{"formula": "diamond (C)", "case": "interstitial W atom (W_i)", "xc": "HSE06 hybrid DFT", "distance from the W atom to its nearest neighbour, C (charge +1) [Å]": 1.82, "distance from the W atom to its nearest neighbour, C (charge 0) [Å]": 1.74, "distance from the W atom to its nearest neighbour, C (charge -1) [Å]": 1.87}